1. Ga2O3 (amorphous), Ga atom (with a share of the trapped electrons; neighbours O at 1.93, 1.94 and 2.18 Å; nearest metal Ga at 2.45 Å; 2.33 Å from the defect) at an O vacancy (charge 0; the missing O was bonded to 3 Ga; nearest metals Ga at 2.1 Å, Ga at 2.1 Å, Ga at 2.3 Å, Ga at 3.0 Å and Ga at 3.2 Å): HSE06 ΔSCF on r2SCAN geometries (remark: not checked against measurements; a learned potential made the glass) Ga 2p chemical shift in binding energy, referenced to the average of all Ga sites in the defect-free film -0.01 eV
2. a-InGaZnO (In:Ga:Zn = 1:4:1), Ga atom (neighbours O at 1.89, 1.93, 1.95, 2.01 and 2.28 Å; H at 1.77 Å; nearest metal Ga at 2.97 Å; 1.77 Å from the defect) at interstitial H (charge -1; as H on metal; nearest metals Ga at 1.8 Å, In at 1.9 Å, Ga at 2.2 Å, Ga at 3.2 Å and Ga at 3.3 Å): r2SCAN ΔSCF (remark: not checked against measurements; a learned potential made the glass; usually not the lowest form at this charge; includes a lasting rearrangement of the glass; without the cell's charged background, about 0.2 eV higher per unit of positive charge) Ga 2p chemical shift in binding energy, referenced to the average of all Ga sites in the defect-free film -0.34 eV
3. amorphous Ga-Zn-O with Ga:Zn = 5:1, Ga atom (neighbours O at 1.83, 1.84 and 1.93 Å; H at 1.55 Å; nearest metal Zn at 2.97 Å; 1.55 Å from the defect) at an O vacancy holding one H (charge -1; as H on metal; the missing O was bonded to 3 Ga; nearest metals Ga at 1.6 Å, Ga at 2.1 Å, Ga at 2.2 Å, Zn at 3.2 Å and Ga at 3.6 Å): LAK ΔSCF on r2SCAN geometries (remark: not checked against measurements; a learned potential made the glass; metals trap two of the electrons; without the cell's charged background, about 0.2 eV higher per unit of positive charge) Ga 2p chemical shift in binding energy, referenced to the average of all Ga sites in the defect-free film -0.49 eV
4. amorphous In-Ga oxide (In:Ga = 1:1), Ga atom (neighbours O at 1.88, 1.93, 1.95, 1.98 and 2.06 Å; nearest metal Ga at 2.93 Å), defect-free, quenched sample 8: r2SCAN ΔSCF (remark: not checked against measurements; a learned potential made the glass) Ga 2p chemical shift in binding energy, referenced to the average of all Ga sites in the defect-free film -0.40 eV
5. amorphous In-Ga-O with In:Ga = 1:5, Ga atom (neighbours O at 1.82, 1.83, 1.85 and 1.87 Å; nearest metal Ga at 3.03 Å), melt-quench model no. 4, without defects: LAK ΔSCF on r2SCAN geometries (remark: not checked against measurements; a learned potential made the glass) Ga 2p chemical shift in binding energy, referenced to the average of all Ga sites in the defect-free film -0.01 eV